First-principles data

orthorhombic Cu2ZnGeTe4 in Ama2; DFT-LDA; theoretical band gap 0.0 eV
tetragonal CsRbHgTe in P4222; HSE06 hybrid DFT; theoretical band gap 2.5 eV
monoclinic CuSnO2 in C2/m, -1.5% (010) biaxial strain; HSE06+D3(BJ); theoretical band gap 1.9 eV
Ti2CoPt2Si4 in P-3m1; DFT-LDA; theoretical band gap 0.0 eV
A-type lanthanum sesquioxide; HSE06 hybrid DFT; theoretical band gap 5.3 eV; vs observed: band gap = 6.0 eV (approximate)
tetragonal Fe2IrAl3 in P4/mmm; DFT (PBEsol); theoretical band gap 0.0 eV
hexagonal dipalladium silicide, +1.5% strain applied along the [11-20] axis; HSE06 hybrid DFT; theoretical band gap 0.0 eV; vs observed: unstrained Pd2Si (P-62m): band gap = 0 eV (a metal, no gap)
monoclinic BaIn4Sb2 in C2/m; HSE06 hybrid DFT; theoretical band gap 0.0 eV
trigonal AlBNP in P3m1; HSE06 hybrid DFT; theoretical band gap 0.0 eV
tetragonal ordered Cs0.5Rb0.5Br0.5I0.5 in P4/mmm, -3% strain applied along the [100] axis; AM05; theoretical band gap 4.0 eV
tetragonal Sc2FeAg in P4/mmm; HSE06 hybrid DFT; theoretical band gap 0.0 eV
trigonal InGa5P2Sb4 in P3m1, +1.5% (0001) biaxial strain; HSE06 hybrid DFT; theoretical band gap 0.0 eV
monoclinic BaCuBiS3 in P21/m; GW (G₀W₀@r²SCAN); theoretical band gap 1.5 eV
Hf4TiTa in Amm2; r2SCAN meta-GGA; theoretical band gap 0.0 eV
α-stannous selenide in Pnma, under +1.2% shear between [100] and [010]; GAM; theoretical band gap 0.7 eV; vs observed: unstrained SnSe (orthorhombic, Pnma): band gap = 0.9 eV
Ge6S3Se2Te in Cm, +1.2% biaxial strain in the (001) plane; HSE06 hybrid DFT; theoretical band gap 0.4 eV
tetragonal Sc2Ti2BiSb in I4mm; DFT-LDA; theoretical band gap 0.0 eV
tetragonal CuZnHgBSe4 in I-4, -1% strain applied along the [100] axis; HSE06 hybrid DFT; theoretical band gap 1.3 eV
cubic AuSnSb in F-43m; PBEsol+D3(BJ); theoretical band gap 0.0 eV
monoclinic Ba3Sr2PbO6 in C2; HSE06 hybrid DFT; theoretical band gap 3.5 eV
WIrCoCu in F-43m; r²SCAN-L; theoretical band gap 0.0 eV
Rb4IrS4 in C2/m; optB88-vdW (remark: not the ground state); theoretical band gap 0.0 eV
trigonal SrMg5P4 in P-3m1, under +2.25% shear between [11-20] and [0001]; HSE06 hybrid DFT (remark: doubtful: the k-points may have missed a band edge, or a crossing of bands); theoretical band gap 1.9 eV
tetragonal CuSnSb in I4mm; TASK; theoretical band gap 0.0 eV